Task: estimate the r2SCAN result for tetragonal In2TeS2 (space group I41md, #109).
Answer: ε∞ 5.52

Task: estimate the Boltzmann equation in r2SCAN+U result for calcite-type vanadium(III) borate (remark: without scattering by spins).
Answer: κL,max/κL,min (r2SCAN+U, 300 K) 1.04, smallest principal value of the r2SCAN+U lattice thermal conductivity tensor at room temperature 31.18 W/m·K and κl,avg (300 K, phonon BTE, r2SCAN+U) 32.11 W/m·K

Task: estimate the r2SCAN+rVV10 result for orthorhombic Sc4SbTe3 (space group Cmmm, #65).
Answer: magnetic moment 0.0 μ_B/atom

Q: What does r2SCAN's bands fitted to HSE06's (with spin-orbit coupling) give for monoclinic Zn2MgSe3 (space group Cc, #9)?
A: The bandgap of the input band structure (HSE06 with SOC) is 2.65 eV.

Q: What does r2SCAN+rVV10 give for tetragonal Ru2W (space group I41/amd, #141)?
A: The G-modulus is 138 GPa and the Young's modulus E is 365 GPa.

Q: What does B3LYP give for trigonal Zr2PbO6 (space group P-31m, #162)?
A: The theoretical direct gap Eg^dir is 3.31 eV, the bandgap calculated with spin–orbit coupling (SOC) is 2.98 eV, the mass density is 6.73 g cm⁻³ and the energy above the lowest-energy combination of other phases is 150 meV per atom.

Task: estimate the G₀W₀@r2SCAN, before the exciton result for orthorhombic Zn2MgS3 (space group Cmc21, #36).
Answer: theoretical fundamental gap from G0W0 without electron–hole interaction 4.33 eV

Task: estimate the PBEsol result for the (010) surface of SrLa3Te4 (space group Cmmm).
Answer: surface energy per unit area 0.5 J/m²